[r2SCAN+rVV10] tetragonal Be4 Cd1 Te5 (#119): ρ = 5.31 g cm⁻³, energy relative to competing phases = 34 meV/atom, cohesive energy = 3.38 eV per atom
[r2SCAN+rVV10] orthorhombic Se5 Ti1(041) (#63): E_surf = 0.25 J m⁻²
[r²SCAN] monoclinic Rh48 Ti1 W23 (#6): net magnetization = 0.00 Bohr magnetons per atom
[a search for surface states (r2SCAN+rVV10)] rhombohedral Bi1 Cu3 Te3 (#148) (remark: a narrow gap among heavy atoms, without spin-orbit coupling): calculated energy depth to which empty surface states extend into the bandgap = 0.00 eV, calculated energy by which filled surface states extend into the bandgap = 0.13 eV, calculated energy range of the band gap covered by surface states = 0.13 eV